First-principles data

r2SCAN+rVV10 run on substitutional Mn on the Ni sublattice at the NiAl(110)/bilayer graphene coincidence interface, 1 solute per 1.04 nm², 9:20 surface-cell coincidence, twist 30°, graphene strain 0.8% and -1.2% (remark: not checked against measurements; an idealized interface, with no sites tried inside the graphene) finished: free-surface segregation energy from a substitutional site in bulk NiAl (negative if bound), solute on the NiAl fracture surface = -0.64 eV